Computed values

compound; space group; system; functional; remark; formation energy [eV]
PtTe2; P-3m1; Vac_Pt[0] defect, supercell of 27 atoms, under platinum-rich conditions; DFT-PBE; doubtful: it includes the strain energy of another functional's geometry; 1.47
Al2CuTi; P4/mmm; Al_Ti[0] defect, 32 atoms per supercell, pure elements as reference; DFT-PBEsol; -; 0.40
Os3Sn15O14; Cm; neutral Cu interstitial, 32-atom cell, from the pure elements; DFT-PBEsol; -; 2.29
Pt2ThSi2; P4/nmm; Th_Pt[0] defect (4-fold site), 30 atoms per supercell, pure elements as reference; DFT-PBEsol; -; 4.08
hexagonal LaCl3; P63/m; Vac_Cl[0] defect, supercell of 24 atoms, under lanthanum-rich conditions; r²SCAN+rVV10; doubtful: it includes the strain energy of another functional's geometry; 0.59
1T-TiS2; -; Ti_i[0] defect, S-rich chemical potentials, 27 atoms per supercell, biaxial ε_∥ = +3% in (0001); PBE+D3(BJ); -; 1.06
CuPt-ordered In0.5Ga0.5As; -; In_i[0] defect, 28 atoms per supercell, pure elements as reference; DFT (LDA); doubtful: it includes the strain energy of another functional's geometry; 2.64
ordered CdS0.5Se0.5; R-3m; Vac_Se[0] defect, 28 atoms per supercell, pure elements as reference; PET-MAD-S 1.6 (machine-learned potential); -; 1.84
SnTaSe4; P2/m; Sn_i[0] defect, 24 atoms per supercell, pure elements as reference; PBE+D3(BJ); -; 0.36
Hf3Ge2; P4/mbm; neutral Ge vacancy, 30-atom cell, Ge-rich; DFT-r2SCAN; doubtful: it includes the strain energy of another functional's geometry; 3.27
NiPd; P-6m2; Vac_Ni[0] defect, supercell of 36 atoms, under nickel-rich conditions; SCAN; doubtful: it includes the strain energy of another functional's geometry; -0.43
AlInScN3; P3m1; Vac_Al[0] defect, 24 atoms per supercell, pure elements as reference; DFT-PBE; doubtful: it includes the strain energy of another functional's geometry; 7.15
Ga8AuSb; C2; Sb_Ga[0] defect (7-fold site), 30 atoms per supercell, pure elements as reference; DFT-PBE; -; 0.26
ordered PbS0.5Se0.5; R-3m; Vac_Pb[0] defect, 28 atoms per supercell, pure elements as reference; revPBE; doubtful: it includes the strain energy of another functional's geometry; 1.32
rutile GeO2; -; Vac_O[0] defect, supercell of 48 atoms, under germanium-rich conditions; PET-OMat-S (machine-learned potential); -; 1.98
ordered GaSe0.25S0.75; P3m1; Se_S[0] defect (site 1 of 3), 32 atoms per supercell, pure elements as reference; PBE+D3(BJ); -; 0.35
ordered MoS1.5Se0.5; P-3m1; Vac_Mo[0] defect (next to 6 S), 36 atoms per supercell, pure elements as reference; PET-OMat-S+D3(BJ) (machine-learned potential); -; 6.34
Zn3S2Se; R3m; S_Se[0] defect, 24 atoms per supercell, pure elements as reference; DFT-PBE; doubtful: it includes the strain energy of another functional's geometry; -0.49
ordered Ga0.5Al0.5As0.5Sb0.5; R3m; Al_Ga[0] defect, 28 atoms per supercell, pure elements as reference; PBE+D3(BJ); -; -0.12
ordered MoSe0.25S1.75; Cm; Vac_S[0] defect (site 4 of 7), 24 atoms per supercell, pure elements as reference; optB88-vdW; doubtful: it includes the strain energy of another functional's geometry; 3.13
ordered W0.25Mo0.75S1.5Se0.5; P3m1; Vac_Mo[0] defect (site 3 of 3), 36 atoms per supercell, pure elements as reference; DFT-r2SCAN; doubtful: it includes the strain energy of another functional's geometry; 5.87
Mo3NbS8; Pmm2; Vac_S[0] defect (site 4 of 4), 24 atoms per supercell, pure elements as reference; PET-MAD-S 1.6 (machine-learned potential); doubtful: it includes the strain energy of another functional's geometry; 2.98
W2TaN3; P-6m2; Vac_W[0] defect, 24 atoms per supercell, pure elements as reference; PET-MAD-S 1.6 (machine-learned potential); -; -2.55
ordered Sn0.5Ge0.5S0.5Se0.5; R3m; Vac_Sn[0] defect, 28 atoms per supercell, pure elements as reference; optB86b-vdW; doubtful: it includes the strain energy of another functional's geometry; 1.31
Al6Co5Ru; P4/mmm; O_i[0] defect, 24 atoms per supercell, pure elements as reference; r²SCAN+rVV10; doubtful: it includes the strain energy of another functional's geometry; -0.73
Ni3IrSi4; Pm; Ir_i[0] defect, 32 atoms per supercell, pure elements as reference; DFT-PBE; -; 2.06
MoSnSrO6; P312; Sn_i[0] defect, 27 atoms per supercell, pure elements as reference; DFT-PBE; doubtful: it includes the strain energy of another functional's geometry; 1.94
SnNaSb; P63mc; Sn_Na[0] defect, 24 atoms per supercell, pure elements as reference; PET-OMat-S+D3(BJ) (machine-learned potential); -; 1.34
Mg6ZnS7; R-3m; neutral S-on-Mg antisite (site 3 of 3), 42-atom cell, from the pure elements; MACE-MPA-0 (machine-learned potential); -; 5.17
ordered BaZr0.5Ti0.5O3; P4mm; Ba_Zr[0] defect, 40 atoms per supercell, pure elements as reference; DFT-PBE; doubtful: it includes the strain energy of another functional's geometry; 12.00
ordered Mg0.6Zn0.4O; C2/m; Vac_Zn[0] defect, 30 atoms per supercell, pure elements as reference; DFT-PBEsol; -; 4.70
NbTaC; P3m1; Ta_Nb[0] defect, 27 atoms per supercell, pure elements as reference; PW91; doubtful: it includes the strain energy of another functional's geometry; -0.18